Within MACE-MPA-0 (machine-learned potential), LiPb₂Cl₅ [P1] (remark: doubtful) is found to have a volume of 31.2 Å³ per atom. Within r²SCAN, a (110)-oriented surface of La₃Pt₃P₂ [Cmcm] (7.8 Å thick film) is found to have a surface energy of 1.32 J/m². A (001)-oriented surface of Zr₄TiC₅ [I4/mmm] (11.5 Å thick film) was studied in r²SCAN, where its density of states within about 0.2 eV of the Fermi level equals 0.141 states/eV per atom. The point defect Hf_Zr in half-Heusler ZrPdGe (on 1 of 8 sublattice sites) was studied in PBEsol+DMFT, where its largest lasting moment of a d shell in the paramagnet equals 0.000 μB and its largest instantaneous moment of a d shell equals 0.848 μB.